First-principles data

compound & case & method & remark & segregation energy from a substitutional site in bulk Mo (negative if bound) [eV] \\
\hline
Hf at the Σ11 (332)[1-10] symmetric tilt grain boundary in bcc Mo & substituting for Mo 3.8 Å from the boundary plane, one solute atom per 0.93 nm² & r²SCAN & this method missed its lab check & 0.04 \\